## Ba8RhPd2 in C2/m
r²SCAN+rVV10 results
mean Bader basin volume (Ba): 49.6 Å³
mean Bader basin volume (Rh): 40.6 Å³
mean Bader basin volume (Pd): 41.8 Å³

## La$_2$V$_2$N$_3$ in C2/m
r2SCAN results
mean Bader basin volume (La): 20.9 Å³
mean Bader basin volume (V): 11.4 Å³
mean Bader basin volume (N): 12.8 Å³

## RbMgPuSe$_3$ in Cmcm
r²SCAN+rVV10 results
mean Bader basin volume (Rb): 29.3 Å³
mean Bader basin volume (Mg): 6.4 Å³
mean Bader basin volume (Pu): 21.7 Å³
mean Bader basin volume (Se): 41.6 Å³

## SrCaNiZn in R3m
r²SCAN+rVV10 results
mean Bader basin volume (Sr): 29.2 Å³
mean Bader basin volume (Ca): 30.0 Å³
mean Bader basin volume (Ni): 28.8 Å³
mean Bader basin volume (Zn): 25.6 Å³

## ScGa$_3$Al$_2$ in Cmmm
r2SCAN results
mean Bader basin volume (Sc): 11.5 Å³
mean Bader basin volume (Ga): 20.1 Å³
mean Bader basin volume (Al): 14.5 Å³

## Pd3BiP in Pnma
r2SCAN results
mean Bader basin volume (Pd): 17.0 Å³
mean Bader basin volume (Bi): 23.0 Å³
mean Bader basin volume (P): 13.7 Å³

## CeRb2CsI8 in P2/m, No. 10
r²SCAN+rVV10 results
mean Bader basin volume (Cs): 42.4 Å³
mean Bader basin volume (Rb): 28.5 Å³
mean Bader basin volume (Ce): 20.4 Å³
mean Bader basin volume (I): 50.9 Å³

## V$_2$Mn$_{12}$P$_7$ in P-6
r2SCAN results
mean Bader basin volume (V): 11.2 Å³
mean Bader basin volume (Mn): 10.5 Å³
mean Bader basin volume (P): 16.4 Å³

## Zr2CoAg in P4/mmm
r2SCAN results
mean Bader basin volume (Zr): 15.7 Å³
mean Bader basin volume (Co): 18.8 Å³
mean Bader basin volume (Ag): 23.1 Å³

## VCrCoIr in Pmmm
r2SCAN results
mean Bader basin volume (V): 9.4 Å³
mean Bader basin volume (Cr): 10.2 Å³
mean Bader basin volume (Co): 12.5 Å³
mean Bader basin volume (Ir): 19.5 Å³

## La$_3$Se$_2$S in I4/mmm
r²SCAN+rVV10 results
mean Bader basin volume (La): 23.2 Å³
mean Bader basin volume (Se): 32.0 Å³
mean Bader basin volume (S): 29.3 Å³

## CsTlHgSe$_2$ in P2/c
r²SCAN+rVV10 results
mean Bader basin volume (Cs): 39.3 Å³
mean Bader basin volume (Tl): 30.3 Å³
mean Bader basin volume (Hg): 26.0 Å³
mean Bader basin volume (Se): 36.6 Å³

## Sc$_3$HfNi$_8$ in R3m
r2SCAN results
mean Bader basin volume (Sc): 10.6 Å³
mean Bader basin volume (Hf): 14.2 Å³
mean Bader basin volume (Ni): 14.3 Å³

## C$_{10}$H$_{15}$NO$_2$ in P-1
r²SCAN+rVV10 results
mean Bader basin volume (C): 8.9 Å³
mean Bader basin volume (H): 6.8 Å³
mean Bader basin volume (O): 14.8 Å³
mean Bader basin volume (N): 7.9 Å³

## Ag$_3$TaF$_8$ in C222
r²SCAN+rVV10 results
mean Bader basin volume (Ag): 22.2 Å³
mean Bader basin volume (Ta): 8.6 Å³
mean Bader basin volume (F): 15.0 Å³

## La$_3$Au$_3$Ga in C2/m
r2SCAN results
mean Bader basin volume (La): 23.8 Å³
mean Bader basin volume (Au): 30.4 Å³
mean Bader basin volume (Ga): 19.5 Å³

## La$_4$BiSb$_2$ in I-42d
r²SCAN+rVV10 results
mean Bader basin volume (La): 26.0 Å³
mean Bader basin volume (Bi): 43.2 Å³
mean Bader basin volume (Sb): 41.9 Å³

## HfRuPtGa in I-4m2
r2SCAN results
mean Bader basin volume (Hf): 11.9 Å³
mean Bader basin volume (Ru): 17.9 Å³
mean Bader basin volume (Pt): 20.4 Å³
mean Bader basin volume (Ga): 12.6 Å³

## K$_6$InSb$_3$ in P1
r²SCAN+rVV10 results
mean Bader basin volume (K): 26.0 Å³
mean Bader basin volume (In): 35.0 Å³
mean Bader basin volume (Sb): 67.9 Å³

## MnGe in C2/m
r2SCAN results
mean Bader basin volume (Mn): 12.5 Å³
mean Bader basin volume (Ge): 19.8 Å³

## Ba$_2$Ce$_3$S$_8$ in C2/m
r²SCAN+rVV10 results
mean Bader basin volume (Ba): 29.2 Å³
mean Bader basin volume (Ce): 18.7 Å³
mean Bader basin volume (S): 35.4 Å³

## Cs$_2$Mn$_3$PuF$_{12}$ in C2/m
r²SCAN+U results
mean Bader basin volume (Cs): 39.6 Å³
mean Bader basin volume (Mn): 9.1 Å³
mean Bader basin volume (Pu): 18.4 Å³
mean Bader basin volume (F): 16.3 Å³

## K$_2$Ag$_4$Se$_3$ in C2/m
r2SCAN results
mean Bader basin volume (K): 21.7 Å³
mean Bader basin volume (Ag): 20.4 Å³
mean Bader basin volume (Se): 33.6 Å³

## Hf$_4$CoPd in P4/mcc
r2SCAN results
mean Bader basin volume (Hf): 17.8 Å³
mean Bader basin volume (Co): 18.8 Å³
mean Bader basin volume (Pd): 21.8 Å³